DFT results

compound	space group	case	functional	V/N [Å3/atom]
Al₂GaN₄Y	C2/m, #12	-	HSE06	10.1
As₂GaIn₃Sb₂	Amm2, #38	+1% biaxial strain in the (010) plane	N12	30.3
Ta8Co3NiAl12	R-3m	at 10 GPa	PBEsol	13.7
AgIr₃NiRh	Amm2, #38	-	PBEsol	14.0
Ba2NiZn3Si2	P3m1	-	SG4	21.8
Fe₄Pt₃	I4/mmm, #139	-	PBEsol	13.1
C11b Cr2Al	I4/mmm	+0.5% uniaxial strain along [001]	r2SCAN	12.4
BiIn₂O₅	C2/c, #15	-	PBEsol	14.2